Computed values

| crystal | space group | case | functional | remark | result | expt. |
|---|---|---|---|---|---|---|
| Mo2PtB2 | Immm | on the lattice of Mo2CoB2 | r2SCAN | - | electron-phonon coupling strength λ 0.424; conduction-electron mean free path at room temperature 6.296 nm | - |
| Rh7Al | Fm-3m | - | rMS-RPBEl | - | formation energy -0.29 eV/atom | - |
| CsKSe | P4/nmm, No. 129 | - | r2SCAN | - | theoretical Eg 2.56 eV | - |
| ZnTiF6 | Fm-3m | - | r2SCAN | - | formation energy -3.28 eV/atom | - |
| RbCd2BO3BrCl | R3 | - | SevenNet-l3i5 (machine-learned potential) | - | G_VRH 8.27 GPa; Young's modulus (Voigt–Reuss–Hill average) 21.83 GPa; ω_max(Γ) of the simulation cell 1175 cm^-1; ΔH_mix relative to RbCd2BO3Br2 (R32) and RbCd2BO3Cl2 (R32) -0.342 meV atom⁻¹; Voigt-Reuss-Hill Poisson ratio ν_VRH 0.320; polycrystalline P-wave velocity 3.127 km/s | - |
| CaZrCo2 | P4/mmm | - | PBEsol | - | V/N 16.8 A^3/atom | - |
| Pb3SeO4I2 | Amm2, No. 38 | - | r2SCAN+rVV10 | - | electron effective mass 0.52 m₀ | - |
| ordered In0.25Ga0.75P | Pm, No. 6 | at 6 GPa | PET-OMat-S (machine-learned potential) | - | frequency of the lowest Γ-point optical mode (negative values denote imaginary frequencies) 43.07 cm^-1 | - |
| CaO2 | Pna21, No. 33 | - | r2SCAN+D3(BJ)-ATM | - | static εr 8.6 | - |
| ZrTiNi | P4/nmm, No. 129 | on the lattice of ZrTiPd | r2SCAN | - | DOS within ~0.2 eV of EF 1.093 states/eV per atom | - |
| In2Ga2Se3Te | Cm, No. 8 | +1% biaxial strain in the (100) plane | HSE06+D3(BJ) | - | V/N 27.5 A^3/atom | - |
| Ca2N2H | C2/c, No. 15 | - | r2SCAN+D4 | - | theoretical Eg 0.00 eV | - |
| TaWGe2Si2 | C2/m, No. 12 | - | r2SCAN+D3(BJ)+SOC | - | DOS within ~0.2 eV of EF 0.239 states/eV per atom | - |
| BaSr2Cd | I4/mmm, No. 139 | on the lattice of BaSr2Zn | r2SCAN | - | frequency of the lowest Γ-point optical mode (negative values denote imaginary frequencies) 42.67 cm^-1 | - |
| In2Si2S3O3 | P1 | +1% uniaxial strain along [001] | PBEsol | without LO-TO splitting | highest-frequency Γ mode without LO–TO splitting 851 cm^-1 | - |
| wurtzite AlAs | P63mc, No. 186 | - | r2SCAN | - | polycrystalline P-wave velocity 6.039 km/s; aggregate shear-wave velocity VS 3.446 km/s; Debye characteristic temperature from elastic data 401.6 K | AlAs (F-43m): longitudinal speed of sound = 5.7 km/s (approximate, derived from GaAs/AlAs superlattice line frequencies with elastic model, along growth axis, Raman folded acoustic phonons); AlAs (sphalerite, F-43m): Debye temperature = 417 K |
| Rb2Zn2OSe2 | C2/m, No. 12 | +1% uniaxial strain along [100] | PBEsol | - | frequency of the lowest Γ-point optical mode (negative values denote imaginary frequencies) 67.70 cm^-1; mean high-frequency relative permittivity 4.918; polarization-averaged long-wavelength refractive index 2.218 | - |
| SrCuNiP2 | I-4m2, No. 119 | - | PBEsol | - | formation energy -0.74 eV/atom | - |
| TiAuB | P-3m1, No. 164 | - | r2SCAN | - | V/N 13.0 A^3/atom | - |
| AlSiS3 | P-31m, No. 162 | - | PBEsol | - | V/N 19.0 A^3/atom | - |
| ordered V5In0.5Ga0.5 | C2/m, No. 12 | +2% biaxial strain in the (100) plane | HSE06 | - | V/N 14.1 A^3/atom | - |
| Lu4O4HF3 | Pm, No. 6 | - | OFR2 | doubtful | orientationally averaged effective hole mass (harmonic average) 2.616 m₀ | - |
| YSeF | P63mc | - | SCAN | - | formation energy -3.10 eV/atom | - |
| Nb3Pt2 | I4/mmm | - | r2SCAN | - | theoretical density 13.38 g cm⁻³; average nearest-neighbor distance ⟨dNN⟩ 2.804 angstrom; a-axis lattice constant 2.804 angstrom; unit-cell edge length c 21.12 angstrom; mean bond length between the Pt site and its 12 nearest neighbours 2.840 angstrom | - |